Relaxed structures from a DFT study of Na on Zn's site at the Te core of the 30° Shockley partial in ZnTe (F-43m)

They can include metastable forms and reference structures, such as a clean host or a free molecule. Learned potentials proposed many of the starting structures, and made any amorphous part.

The host after the guest has left (288 Te and 288 Zn atoms), relaxed in r2SCAN:
576
Lattice="23.1802 -21.2111 1.0321 21.8721 21.2111 -1.1864 0 0 17.2967" pbc="T T T"
Te 11.88 10.122 -0.54
Zn 29.392 11.072 -0.546
Te 29.389 13.689 -0.52
Te 16.942 6.603 -0.367
Zn 26.932 7.531 -0.415
Te 19.414 10.136 -0.377
Te 26.91 10.161 -0.442
Zn 14.386 10.996 -0.438
Zn 21.91 11.026 -0.38
Te 14.411 13.665 -0.438
Te 21.918 13.672 -0.363
Zn 16.924 14.538 -0.368
Zn 24.419 14.572 -0.402
Zn 24.524 3.983 -0.257
Te 24.458 6.622 -0.346
Zn 19.435 7.485 -0.338
Te 24.453 17.212 -0.34
Zn 19.499 18.096 -0.28
Te 22.057 3.083 -0.226
Zn 22.237 0.442 -0.058
Zn 29.672 0.507 -0.064
Te 27.243 -0.454 -0.043
Te 19.772 -0.448 -0.039
Zn 14.769 0.408 -0.006
Te 24.938 -3.975 0.13
Zn 19.897 -3.091 0.11
Te 17.422 -3.976 0.162
Zn 27.43 -3.107 0.162
Te 30.057 -7.503 0.306
Te 32.577 -3.917 0.286
Zn 12.423 -3.104 0.28
Zn 32.561 -6.613 0.388
Zn 10.021 -6.657 0.552
Te 9.983 -4.057 0.556
Zn 35.117 -3.139 0.648
Te 40.158 -4.013 0.734
Zn 5.088 -3.085 0.762
Te 42.811 -0.456 0.886
Te 5.173 -0.44 0.854
Te 35.357 -0.448 0.933
Zn 40.356 0.459 0.945
Zn 2.735 0.454 1.006
Te 40.554 3.103 1.169
Zn 5.544 3.957 1.296
Zn 35.695 4.102 1.321
Te 35.683 6.71 1.39
Zn 33.169 0.735 1.54
Te 10.685 2.993 1.634
Te 33.185 3.293 1.592
Zn 8.117 7.445 1.554
Zn 30.658 7.59 1.599
Te 30.654 10.204 1.601
Te 13.156 6.572 1.708
Te 28.198 6.651 1.742
Te 15.649 10.124 1.734
Zn 25.653 11.042 1.728
Te 25.651 13.675 1.749
Zn 28.144 14.575 1.658
Zn 13.185 3.895 1.788
Zn 28.231 4.023 1.824
Te 20.708 6.613 1.832
Zn 15.655 7.46 1.781
Zn 23.193 7.503 1.814
Te 23.164 10.144 1.78
Zn 18.152 11.006 1.781
Te 18.171 13.663 1.794
Zn 20.677 14.553 1.805
Zn 23.235 18.108 1.839
Te 18.301 3.08 1.909
Te 25.788 3.088 1.915
Zn 20.78 3.966 1.922
Te 20.723 17.203 1.872
Zn 10.88 0.322 2.005
Te 23.507 -0.45 2.121
Te 30.971 -0.439 2.126
Zn 18.504 0.438 2.107
Zn 25.969 0.451 2.098
Te 16.05 -0.456 2.164
Te 26.17 -18.107 2.287
Zn 21.193 -17.206 2.304
Te 21.171 -3.972 2.282
Zn 16.151 -3.096 2.32
Zn 23.655 -3.096 2.275
Te 21.255 -14.56 2.385
Te 28.765 -14.588 2.428
Zn 23.766 -13.681 2.378
Te 23.778 -11.027 2.401
Zn 26.285 -10.16 2.431
Zn 18.785 -10.13 2.427
Te 18.749 -7.493 2.405
Te 26.27 -7.501 2.393
Zn 21.239 -6.617 2.366
Zn 28.775 -6.642 2.45
Te 13.69 -3.998 2.436
Te 28.733 -3.972 2.351
Zn 31.239 -3.119 2.397
Zn 16.312 -13.635 2.466
Te 31.306 -11.082 2.543
Te 16.29 -11.008 2.498
Zn 13.744 -6.622 2.504
Zn 33.806 -10.193 2.635
Te 33.819 -7.508 2.574
Zn 11.285 -10.149 2.655
Te 11.27 -7.536 2.691
Zn 36.338 -6.669 2.75
Zn 8.768 -3.096 2.722
Te 36.388 -3.995 2.813
Te 6.28 -4.017 2.9
Zn 38.925 -3.126 2.901
Zn 6.478 0.418 2.999
Te 39.087 -0.461 3.091
Zn 36.66 0.51 3.118
Zn 44.07 0.457 3.061
Te 1.472 -0.448 3.154
Te 8.819 -0.577 3.268
Zn 39.359 4.024 3.346
Te 6.79 3.064 3.462
Te 36.852 3.13 3.457
Zn 34.434 7.58 3.574
Zn 9.364 3.838 3.74
Te 9.368 6.538 3.737
Te 31.929 6.735 3.745
Zn 31.889 4.134 3.774
Zn 11.872 7.438 3.848
Te 11.879 10.122 3.784
Zn 29.392 11.072 3.778
Te 29.389 13.689 3.805
Zn 26.932 7.531 3.909
Te 19.414 10.136 3.947
Te 26.91 10.161 3.882
Zn 14.386 10.996 3.886
Zn 21.91 11.026 3.944
Te 14.41 13.665 3.886
Zn 24.419 14.572 3.922
Te 14.519 3.053 3.992
Te 29.493 3.125 3.992
Zn 17.001 3.948 4.049
Te 16.942 6.603 3.957
Te 24.459 6.622 3.978
Zn 19.435 7.485 3.986
Te 21.918 13.672 3.961
Zn 16.924 14.538 3.956
Te 24.453 17.212 3.984
Zn 19.499 18.096 4.044
Te 22.057 3.083 4.099
Zn 24.524 3.983 4.067
Te 12.337 -0.491 4.296
Te 27.243 -0.454 4.281
Te 19.773 -0.448 4.285
Zn 14.768 0.408 4.318
Zn 22.237 0.442 4.266
Zn 29.672 0.507 4.26
Zn 19.898 -3.091 4.434
Te 22.411 -18.106 4.457
Zn 24.938 -17.218 4.453
Te 25.002 -14.564 4.537
Te 22.502 -7.497 4.533
Zn 24.999 -6.629 4.544
Te 17.423 -3.976 4.487
Te 24.938 -3.975 4.454
Zn 27.43 -3.106 4.486
Te 17.524 -14.551 4.614
Zn 20.028 -13.666 4.556
Zn 27.524 -13.702 4.586
Te 20.028 -11.022 4.584
Te 27.541 -11.037 4.6
Zn 22.528 -10.146 4.562
Te 30.057 -7.504 4.63
Zn 17.488 -6.612 4.568
Te 32.578 -3.917 4.61
Zn 12.423 -3.102 4.604
Zn 30.056 -10.183 4.689
Zn 15.037 -10.129 4.671
Te 15.005 -7.502 4.659
Zn 32.561 -6.613 4.712
Te 12.544 -11.015 4.799
Zn 10.021 -6.656 4.876
Te 9.983 -4.057 4.879
Zn 35.117 -3.139 4.972
Te 40.158 -4.014 5.058
Zn 5.088 -3.084 5.086
Te 42.81 -0.456 5.211
Te 5.174 -0.44 5.177
Te 35.358 -0.448 5.257
Zn 2.735 0.453 5.33
Zn 40.355 0.459 5.269
Te 40.554 3.103 5.493
Zn 5.545 3.956 5.621
Zn 35.695 4.102 5.646
Te 35.683 6.71 5.715
Zn 33.169 0.735 5.864
Te 33.185 3.293 5.916
Zn 8.117 7.445 5.878
Zn 30.658 7.59 5.923
Te 30.654 10.204 5.925
Te 10.685 2.993 5.958
Te 13.156 6.572 6.032
Zn 28.144 14.576 5.982
Zn 13.185 3.895 6.112
Zn 28.231 4.023 6.148
Te 28.198 6.651 6.066
Zn 15.655 7.46 6.105
Zn 23.193 7.503 6.138
Te 15.649 10.124 6.058
Te 23.164 10.144 6.104
Zn 18.152 11.006 6.106
Zn 25.653 11.042 6.052
Te 18.17 13.663 6.118
Te 25.651 13.675 6.073
Zn 20.677 14.553 6.129
Te 18.301 3.08 6.234
Te 25.788 3.088 6.239
Zn 20.78 3.966 6.246
Te 20.708 6.613 6.156
Te 20.723 17.203 6.196
Zn 23.234 18.108 6.163
Zn 10.882 0.321 6.329
Te 23.507 -0.45 6.445
Te 30.971 -0.439 6.45
Zn 18.504 0.438 6.431
Zn 25.969 0.451 6.422
Te 16.05 -0.456 6.487
Te 26.171 -18.107 6.611
Zn 21.193 -17.206 6.629
Te 21.171 -3.972 6.606
Zn 16.151 -3.096 6.644
Zn 23.655 -3.096 6.599
Te 21.255 -14.56 6.709
Zn 23.766 -13.681 6.702
Te 23.778 -11.027 6.725
Te 18.75 -7.493 6.729
Te 26.27 -7.5 6.717
Zn 21.239 -6.617 6.69
Te 28.733 -3.972 6.675
Zn 31.239 -3.119 6.721
Te 28.765 -14.589 6.752
Zn 16.312 -13.635 6.79
Te 16.29 -11.008 6.823
Zn 26.285 -10.16 6.755
Zn 18.785 -10.13 6.751
Zn 13.744 -6.622 6.828
Zn 28.775 -6.642 6.774
Te 13.69 -3.998 6.76
Te 31.306 -11.083 6.867
Te 33.82 -7.508 6.898
Zn 33.806 -10.193 6.959
Zn 11.285 -10.149 6.979
Te 11.27 -7.536 7.015
Zn 8.768 -3.096 7.046
Zn 36.338 -6.669 7.074
Te 36.388 -3.995 7.137
Te 6.28 -4.016 7.224
Zn 38.926 -3.126 7.225
Zn 6.479 0.417 7.323
Te 39.087 -0.461 7.415
Zn 36.661 0.51 7.442
Zn 44.07 0.457 7.384
Te 1.471 -0.448 7.478
Te 8.82 -0.578 7.592
Zn 39.359 4.023 7.67
Te 6.791 3.063 7.787
Te 36.852 3.129 7.781
Zn 34.433 7.581 7.898
Zn 9.364 3.837 8.065
Zn 31.889 4.134 8.098
Te 9.368 6.538 8.061
Te 31.929 6.735 8.07
Te 11.879 10.122 8.108
Zn 29.392 11.072 8.102
Te 29.389 13.689 8.128
Zn 11.872 7.439 8.172
Zn 26.932 7.531 8.233
Te 26.909 10.161 8.206
Zn 14.386 10.996 8.21
Te 14.41 13.665 8.21
Zn 24.419 14.572 8.246
Te 14.519 3.053 8.316
Te 29.494 3.125 8.316
Te 16.941 6.603 8.281
Te 24.458 6.622 8.302
Zn 19.435 7.485 8.31
Te 19.414 10.136 8.271
Zn 21.91 11.026 8.269
Te 21.918 13.672 8.285
Zn 16.924 14.538 8.281
Te 24.452 17.212 8.308
Te 22.057 3.083 8.423
Zn 17.001 3.947 8.373
Zn 24.524 3.983 8.391
Zn 19.5 18.096 8.369
Te 12.336 -0.491 8.62
Te 27.243 -0.453 8.605
Te 19.772 -0.448 8.609
Zn 14.767 0.407 8.641
Zn 22.237 0.442 8.59
Zn 29.672 0.507 8.584
Te 22.411 -18.106 8.781
Zn 24.938 -17.219 8.777
Te 17.422 -3.976 8.811
Te 24.938 -3.975 8.778
Zn 19.898 -3.091 8.758
Zn 27.43 -3.106 8.81
Te 17.525 -14.551 8.938
Te 25.002 -14.564 8.861
Zn 20.028 -13.666 8.88
Zn 27.523 -13.701 8.91
Te 20.028 -11.023 8.908
Te 27.541 -11.037 8.924
Zn 22.528 -10.146 8.887
Te 22.502 -7.497 8.857
Zn 17.488 -6.612 8.893
Zn 24.999 -6.629 8.868
Te 32.578 -3.917 8.935
Zn 12.422 -3.103 8.927
Zn 30.056 -10.183 9.012
Zn 15.037 -10.129 8.996
Te 15.005 -7.502 8.984
Te 30.057 -7.504 8.954
Zn 32.561 -6.614 9.036
Te 12.544 -11.014 9.123
Zn 10.022 -6.657 9.2
Te 9.983 -4.058 9.203
Zn 35.117 -3.139 9.296
Te 40.158 -4.013 9.382
Zn 5.087 -3.084 9.41
Te 42.811 -0.456 9.535
Te 5.174 -0.439 9.502
Te 35.357 -0.448 9.581
Zn 40.355 0.459 9.593
Zn 2.735 0.453 9.653
Te 40.554 3.103 9.817
Zn 5.544 3.957 9.943
Zn 35.695 4.103 9.97
Te 35.683 6.71 10.039
Zn 33.169 0.735 10.188
Te 33.185 3.293 10.241
Zn 8.117 7.445 10.201
Zn 30.658 7.59 10.247
Te 30.654 10.204 10.25
Te 10.687 2.993 10.283
Zn 28.144 14.575 10.306
Zn 13.186 3.896 10.436
Te 13.156 6.573 10.357
Te 28.198 6.651 10.391
Zn 15.655 7.461 10.429
Te 15.65 10.125 10.382
Te 23.164 10.144 10.428
Zn 18.152 11.007 10.43
Zn 25.653 11.041 10.376
Te 18.171 13.663 10.442
Te 25.651 13.674 10.397
Zn 28.231 4.023 10.472
Te 20.708 6.613 10.48
Zn 23.193 7.503 10.462
Zn 20.677 14.553 10.453
Te 20.723 17.203 10.52
Zn 23.235 18.109 10.487
Te 18.301 3.08 10.558
Te 25.788 3.088 10.563
Zn 20.78 3.966 10.57
Zn 10.889 0.323 10.658
Zn 25.969 0.451 10.746
Te 16.049 -0.456 10.812
Te 23.507 -0.45 10.769
Te 30.971 -0.439 10.774
Zn 18.503 0.438 10.755
Te 26.17 -18.107 10.935
Te 21.171 -3.972 10.931
Zn 23.655 -3.096 10.924
Zn 21.193 -17.206 10.953
Te 21.255 -14.56 11.033
Zn 23.766 -13.681 11.026
Te 23.778 -11.027 11.05
Te 26.271 -7.501 11.041
Zn 21.239 -6.617 11.015
Te 28.733 -3.972 10.999
Zn 16.151 -3.096 10.968
Zn 31.239 -3.119 11.046
Te 28.765 -14.588 11.076
Zn 16.312 -13.635 11.114
Te 16.29 -11.008 11.147
Zn 26.285 -10.16 11.079
Zn 18.785 -10.13 11.075
Te 18.75 -7.493 11.053
Zn 28.775 -6.642 11.098
Te 13.69 -3.997 11.084
Te 31.306 -11.082 11.191
Te 33.82 -7.508 11.223
Zn 13.744 -6.62 11.153
Zn 33.806 -10.193 11.283
Zn 11.284 -10.148 11.303
Te 11.27 -7.535 11.34
Zn 36.339 -6.669 11.398
Zn 8.767 -3.095 11.368
Te 6.28 -4.017 11.547
Te 36.388 -3.995 11.461
Zn 38.926 -3.126 11.549
Zn 6.478 0.423 11.647
Te 39.087 -0.461 11.739
Zn 44.071 0.457 11.709
Te 1.473 -0.448 11.802
Zn 36.661 0.51 11.767
Te 8.819 -0.575 11.91
Zn 39.359 4.023 11.994
Te 6.791 3.067 12.11
Te 36.852 3.129 12.105
Zn 34.433 7.581 12.222
Zn 9.366 3.84 12.388
Zn 31.889 4.134 12.422
Te 9.368 6.54 12.386
Te 31.929 6.735 12.394
Te 11.88 10.122 12.432
Zn 29.392 11.072 12.426
Zn 11.872 7.439 12.496
Te 26.909 10.161 12.531
Zn 14.386 10.996 12.534
Te 14.411 13.665 12.534
Te 29.389 13.689 12.453
Te 14.52 3.055 12.641
Te 29.494 3.125 12.64
Te 16.942 6.604 12.606
Te 24.459 6.622 12.626
Zn 19.435 7.486 12.634
Zn 26.932 7.531 12.557
Te 19.414 10.137 12.596
Zn 21.911 11.026 12.593
Te 21.919 13.672 12.609
Zn 16.924 14.538 12.605
Zn 24.419 14.573 12.57
Te 24.453 17.213 12.633
Te 22.057 3.083 12.747
Zn 17.002 3.949 12.697
Zn 24.524 3.983 12.716
Zn 19.499 18.096 12.693
Te 12.336 -0.49 12.947
Te 27.243 -0.454 12.929
Te 19.772 -0.448 12.933
Zn 22.237 0.443 12.914
Zn 29.672 0.507 12.909
Zn 14.768 0.409 12.965
Te 22.411 -18.106 13.105
Zn 24.938 -17.219 13.102
Te 17.422 -3.976 13.135
Te 24.938 -3.975 13.102
Zn 19.898 -3.091 13.082
Zn 27.43 -3.106 13.135
Te 25.002 -14.564 13.185
Zn 20.028 -13.666 13.204
Zn 27.524 -13.701 13.234
Te 20.028 -11.023 13.232
Te 27.541 -11.037 13.249
Zn 22.528 -10.146 13.211
Te 22.502 -7.497 13.182
Zn 17.488 -6.612 13.217
Zn 24.999 -6.629 13.192
Te 17.525 -14.551 13.262
Zn 30.056 -10.183 13.337
Zn 15.037 -10.129 13.319
Te 15.005 -7.502 13.307
Te 30.057 -7.504 13.278
Te 32.578 -3.917 13.259
Zn 12.422 -3.102 13.252
Te 12.544 -11.015 13.447
Zn 32.561 -6.613 13.36
Zn 10.02 -6.654 13.524
Te 9.981 -4.055 13.527
Zn 35.117 -3.139 13.62
Te 40.158 -4.013 13.707
Zn 5.089 -3.084 13.734
Te 5.176 -0.439 13.826
Te 42.811 -0.456 13.859
Te 35.357 -0.448 13.905
Zn 40.355 0.459 13.917
Zn 2.737 0.453 13.977
Te 40.554 3.103 14.141
Zn 5.544 3.957 14.27
Zn 35.695 4.102 14.294
Te 35.683 6.71 14.363
Zn 33.169 0.735 14.512
Zn 8.117 7.446 14.526
Te 10.686 2.993 14.607
Te 33.185 3.293 14.565
Zn 30.658 7.59 14.572
Te 30.654 10.204 14.574
Zn 28.144 14.576 14.63
Te 13.156 6.573 14.681
Te 28.198 6.651 14.715
Te 15.649 10.125 14.706
Zn 25.653 11.042 14.701
Te 25.651 13.675 14.721
Zn 13.185 3.896 14.76
Zn 28.231 4.023 14.796
Te 20.708 6.613 14.804
Zn 15.655 7.46 14.753
Zn 23.193 7.503 14.786
Te 23.164 10.144 14.753
Zn 18.152 11.007 14.754
Te 18.171 13.663 14.767
Zn 20.677 14.553 14.777
Te 20.723 17.203 14.844
Zn 23.235 18.109 14.812
Te 18.301 3.081 14.882
Te 25.788 3.088 14.887
Zn 20.78 3.967 14.894
Zn 10.886 0.322 14.985
Te 16.049 -0.455 15.136
Te 23.507 -0.45 15.093
Te 30.971 -0.439 15.098
Zn 18.503 0.438 15.08
Zn 25.969 0.451 15.07
Zn 23.655 -3.096 15.248
Te 26.171 -18.107 15.259
Zn 21.193 -17.206 15.277
Zn 21.239 -6.617 15.339
Te 21.171 -3.972 15.255
Te 28.733 -3.972 15.323
Zn 16.151 -3.096 15.292
Te 21.255 -14.56 15.358
Te 28.765 -14.588 15.401
Zn 23.766 -13.681 15.35
Zn 16.312 -13.635 15.438
Te 23.778 -11.027 15.374
Zn 26.285 -10.16 15.403
Zn 18.785 -10.13 15.399
Te 18.75 -7.493 15.377
Te 26.271 -7.5 15.365
Zn 28.775 -6.642 15.422
Te 13.69 -3.998 15.408
Zn 31.239 -3.119 15.37
Te 31.306 -11.082 15.516
Te 16.29 -11.008 15.471
Te 33.82 -7.508 15.547
Zn 13.744 -6.621 15.476
Zn 33.806 -10.193 15.608
Zn 11.284 -10.148 15.627
Te 11.27 -7.535 15.663
Zn 36.339 -6.669 15.722
Zn 8.769 -3.095 15.697
Te 36.388 -3.995 15.785
Te 6.28 -4.016 15.872
Zn 38.926 -3.126 15.873
Zn 6.478 0.418 15.974
Zn 44.071 0.457 16.033
Te 39.087 -0.461 16.063
Te 1.473 -0.448 16.126
Zn 36.661 0.51 16.091
Te 8.819 -0.576 16.241
Zn 39.359 4.023 16.318
Te 6.791 3.064 16.435
Te 36.852 3.129 16.429
Zn 34.433 7.581 16.546
Zn 9.365 3.839 16.712
Zn 31.889 4.134 16.746
Te 9.368 6.539 16.71
Te 31.929 6.735 16.718
Zn 11.872 7.439 16.821
Te 14.519 3.054 16.965
Te 29.493 3.125 16.964
Zn 17.001 3.948 17.021
Te 12.338 -0.492 17.272
Te 22.411 -18.106 17.429
Zn 24.938 -17.218 17.426
Te 25.002 -14.564 17.51
Zn 20.028 -13.666 17.528
Zn 22.528 -10.146 17.535
Te 22.502 -7.497 17.506
Zn 17.488 -6.612 17.541
Zn 24.999 -6.629 17.516
Te 17.525 -14.551 17.587
Zn 27.524 -13.701 17.558
Te 20.028 -11.023 17.556
Te 27.541 -11.037 17.573
Zn 15.037 -10.129 17.643
Te 15.005 -7.502 17.632
Zn 30.056 -10.183 17.661
Te 12.544 -11.014 17.771
